DFT results

formula & system & method & remark & LTC at 300 K with the defect modelled solely by its mass difference ΔM [W/m-K] \\
\hline
3C-silicon carbide & Fe_C defect, off-site Fe (Fe_i-vacancy-like), q = +1, spin moment 1 μ_B per defect, n_def = 1×10²⁰ cm⁻³, carrier scattering not included & r2SCAN + T-matrix and Boltzmann transport & this method missed its lab check on dopants that give free carriers; leaves out scattering by the defect's spin or reorientation; may not be converged in the phonon mesh & 276 \\